PBE+D3(BJ) predicts that a freestanding sheet of 3R-tungsten(IV) sulfide (2 ML) has a cleavage energy of 0.58 J/m2. PW91 gives a (111)-oriented surface of cubic dimagnesium germanide (18.4 Å thick film) an ionization potential of 3.26 eV. SevenNet-l3i5 (machine-learned potential) gives the neutral point defect N_i in gold in Fm-3m (27 atoms per supercell, pure elements as reference) a formation energy of 3.60 eV. DFT (PBE) gives the (001) surface of WRuO4 in P-421m (11.3 Å film) an ionization potential of 5.16 eV. PW91 predicts that a (001)-oriented surface of indium monobismuthide in P4/nmm (4.9 Å thick film) (remark: doubtful) has a density of states within about 0.2 eV of the Fermi level of 0.317 states/eV per atom. PW91 gives the (111) surface of L12 Ni3Fe in Pm-3m (6.0 Å film) (remark: doubtful) a spin polarisation near the Fermi level of -52.22 %. DFT (PBEsol) gives a (100)-oriented surface of dimanganese antimonide in P4/nmm (7.7 Å thick film) (remark: not the ground state; doubtful: the cells may differ in a second way, such as a distortion that only some of them made, so their differences needn't come from the stated change) a mean distance to the nearest neighbour of 2.585 Å, a distance between the film's outermost nuclei of 6.482 Å and a shortest distance between two atoms of 2.558 Å. DFT (LDA) predicts that NbMoCN in P3m1 has a density of states within about 0.4 eV of the Fermi level of 0.364 states/eV per atom. LAK gives a (110)-oriented surface of rock-salt calcium monotelluride in Fm-3m (11.1 Å thick film) (remark: doubtful: it includes the strain energy of another functional's geometry) a surface energy of 0.67 J/m2. DFT (PBEsol) predicts that a (001)-oriented surface of delta-hafnium(III) nitride (4.5 Å thick film) (remark: doubtful: it includes the strain energy of another functional's geometry) has a surface energy of 1.80 J/m2. DFT (PBE) predicts that a (010)-oriented surface of CdMg3O4 in Cm (6.7 Å thick film) has a mean distance to the nearest neighbour of 1.961 Å, a distance between the film's outermost nuclei of 5.389 Å and a shortest distance between two atoms of 1.905 Å. PET-OMat-S (machine-learned potential) predicts that the (11-20) surface of CoPd in P-6m2 (8.0 Å film) has a surface energy of 1.69 J/m2. r2SCAN+D3(BJ) gives a (110)-oriented surface of tetragonal strontium acetylide in I4/mmm (8.7 Å thick film) a surface energy of 0.50 J/m2. DFT (PBEsol) gives a (110)-oriented surface of V2RuFe in P4/mmm (8.3 Å thick film) a magnetic moment of 0.11 μB/atom. DFT (r2SCAN) gives a freestanding sheet of CdH2O2 in P-3m1 (3 ML) (remark: doubtful) a hole mass (harmonic mean over directions) of 1.084 m_e. optB88-vdW gives a (110)-oriented surface of tetragonal tungsten silicide in I4/mmm (9.0 Å thick film) a density of states within about 0.2 eV of the Fermi level of 0.472 states/eV per atom. hybrid DFT (HSE06) predicts that the neutral point defect Li_i in BSbO4 in I-4 (24-atom supercell) has a calculated gap between filled and empty levels of 1.252 eV, a net spin moment of the cell of 1 μB and a largest spin moment on one atom of 0.250 μB. DFT (PBE) predicts that the neutral point defect H_i in WIrO4 in Cmmm (24 atoms per supercell, pure elements as reference) (remark: doubtful: it includes the strain energy of another functional's geometry) has a formation energy of 0.81 eV. HSE06@PBE predicts that the (111) surface of C in Fd-3m (12.3 Å film, hydrogen-capped) has a calculated band gap of 3.38 eV. Measurements on bulk C (diamond, Fd-3m) find a band gap of 5.48 eV (298 K). LAK predicts that the point defect Ga_Sn in Sn2CSi in P-4m2 (1/16 substitution) has a density of states within about 0.4 eV of the Fermi level of 0.183 states/eV per atom. DFT (LDA) predicts that the neutral point defect V_Se (site 2 of 3) in InGa3TeSe3 in P3m1 (biaxial ε_∥ = -2.4%, (0001) plane in the ordered lattice's basis, cell size 32 atoms, μ_i at pure-element values) (remark: doubtful: it includes the strain energy of another functional's geometry) has a formation energy of 1.99 eV. rev-vdW-DF2 gives a sheet of B2CTe in R3m (1 layer) a density of states within about 0.2 eV of the Fermi level of 0.398 states/eV per atom. HSE06@PBE predicts that a (010)-oriented surface of Ga5AlAs6 in Cm (6.1 Å thick film) has a calculated band gap of 0.94 eV. DFT (PBE) predicts that AlSi5Ge6 in P3m1 (pair in the close arrangement) has a lattice constant a of 8.008 Å, a lattice constant c of 9.754 Å and a shortest distance between the two Al atoms of 2.595 Å.